crystal, symmetry, case, theory, result
tetragonal MnNi2, #141, "(001) face, d_slab = 21.5 Å", hybrid DFT (HSE06), computed band gap 0.00 eV
monoclinic SrIn2I4, #12, "(100) face, d_slab = 12.2 Å", r2SCAN+D4, surface energy 0.10 J/m2